Computed values

compound	symmetry	system	method	remark	result
gaseous Cr(CO)5(OH2)⁺	-	doublet, cation of: aquapentacarbonylchromium	ωB97X-D3(BJ)	-	charge on the Cr atom from Hirshfeld population analysis (HPA) 0.30 e; lowest carbonyl ligand Hirshfeld charge q(CO) 0.08 e; most positive Hirshfeld charge on a single CO ligand 0.10 e; summed Hirshfeld atomic charges of the aqua ligand 0.26 e; Hirshfeld spin population on the Cr atom 0.89; minimum stockholder (Hirshfeld) spin population summed over C and O of one carbonyl ligand 0.00
monoclinic-phase HfO$_{2}$($\bar{1}$11) with no adsorbates	-	reaction GaEt3 → GaEt2* + Et* (dissociative adsorption), 1.31 nm² supercell	transition-state theory on rev-vdW-DF2//r²SCAN+rVV10	r2SCAN+rVV10 missed its lab check on barriers; a lower path may exist	log10 k$_{ads}$→TS (k in s⁻¹) at 100 °C 7.0; log10 k$_{ads}$→TS (k in s⁻¹) at 200 °C 8.3; log10 k$_{ads}$→TS (k in s⁻¹) at 300 °C 9.1; log10 k$_{ads}$→TS (k in s⁻¹) at 400 °C 9.7
reaction Ru(CH2CHCHCH2)(PhEt)* + O* → Ru(CH2CHCHCH)(PhEt)* + OH* on Ru(0001) precovered with 5.0 O per nm²	-	1.59 nm² cell, PhEt: ethylbenzene	rev-vdW-DF2	this method missed its lab check on clean surfaces' barriers; the clean surface's cell may differ in width	transition-state energy relative to that on the clean surface, both referenced to the gas phase 1.22 eV
a free-standing (011) film of 6 cation layers cut from polar orthorhombic (Pca21) ZrO2	-	polar axis c, with 3 H2O taken up on each face and 1 × (H⁺ taken off on the positive face and H⁺ added on the negative face) per 38 Å² cell	one-shot HSE06 on r²SCAN+rVV10 orbitals and geometries	not checked against measurements; the bare film is only metastable; some molecules are loosely bound and turn easily; sensitive to the arrangement of H	ionisation energy change ΔIE from the bare film (bulk band-edge reference, two-face average) -0.03 eV
F + Ga(C$_{2}$H$_{5}$)$_{3}$ → HF + Ga(CH$_{3}$CH)(C$_{2}$H$_{5}$)$_{2}$ (abstraction, gas phase)	-	-	ωB97X-D3(BJ)	-	q_Ga (Hirshfeld, product 1) 0.46 e; length of the newly formed F–H bond in the second product 0.93 Å; second-product Mayer bond order for the newly created F–H bond 0.97; Hirshfeld atomic charge of F in the second reaction product -0.22 e
bixbyite indium oxide	#206	bismuth incorporated on the indium sublattice, charge +1, spin 1/2, on the In site with 6 O at a mean 2.19 Å, about C2 symmetry, nucleus: In with 6 O at 2.12 to 2.26 Å, 3.42 Å from the atom with the most spin, mean of 2 alike	PBEsol on HSE06 geometries	-	Voronoi spin population of the atom 0.001 electrons
MgO	Fm-3m	Hg on Mg's site, net spin 1 μB at charge +1 and 0 μB at charge 0	HISS + one-dimensional multiphonon theory with HSE06 coupling	from an extrapolated curve; other routes probably dominate; such values missed their lab check badly, and real capture can be far faster	σ$_{p}$ (direct multiphonon, 300 K, q = 0) 2.1e-18 cm²
wurtzite GaN	P63mc	In on Ga's site next to Mn on Ga's site, charge -1, spin 5/2, about Cs symmetry, nucleus: N with 2 Ga at 1.88 to 1.89 Å, 1 Mn at 2.06 Å and 1 In at 2.08 Å, 2.06 Å from the atom with the most spin	r²SCAN on HSE06 geometries	-	e²Qq/h (¹⁴N) -1.34 MHz; Voronoi spin population of the atom 0.085 electrons
SiO$_{2}$/GaN(1$\bar{1}$00) stack	-	O atom (bonded to 1 Si at 1.60 Å and 1 Ga at 1.83 Å with an angle of 124°; 3.6 Å from the defect's centre; 0.7 Å into the amorphous SiO2 from the interface) at an N vacancy with added 2 H (charge +1; 0.3 Å into the amorphous SiO2 from the interface) in a stack	r²SCAN ΔSCF on HSE06 geometries	atoms' shifts narrowly missed their lab check; one small model of the interface; atoms move off their sites; a lower structure may be missing	ΔBE (O 1s, same atom, with defect minus without) 0.43 eV
iridium interstitial in amorphous GeO$_{2}$	-	charge state 0, averaged over cells	DFT (r2SCAN)	a learned potential made the glass	Bader charge of Ir at the transition state of migration 0.35 e; total spin moment at the transition state (TS) of the hop 1 μ_B; shortest interatomic distance to Ir at the migration transition state 1.93 Å; saddle-point strain energy of the amorphous network during migration 3.12 eV
H-covered Si(001)-2×1	-	band of the Si-H stretch of SiH bonded to three Si (one mode per cell) at the reacting site before the step H* + H* → H2(g) (at neighbouring atoms of two dimers in one row (Si-H and Sn-H)), 2.4 nm² cell	rev-vdW-DF2	-	⟨d⟩ of the stretching bonds 1.505 Å
NiAl (nickel monoaluminide)	#221	osmium incorporated on the nickel sublattice, rich limits from the elemental reference phases or the onset of spontaneous vacancy formation, neglecting secondary compound phases	DFT (r2SCAN)	not checked against measurements	defect formation energy of dissolved Os, Ni-rich chemical potentials, bulk Os reference 0.48 eV; defect formation energy of dissolved Os, Al-rich chemical potentials, bulk Os reference -0.58 eV